r2SCAN meta-GGA predicts that LiBa4W2N7 in P2/c, monoclinic has a mean Bader basin volume (Li) of 3.4 Å³, a mean Bader basin volume (Ba) of 25.4 Å³, a mean Bader basin volume (W) of 12.6 Å³ and a mean Bader basin volume (N) of 18.5 Å³.

r²SCAN+rVV10 predicts that C8H11N3O3S in P-1 has a mean electron mass of 9.70 m_e.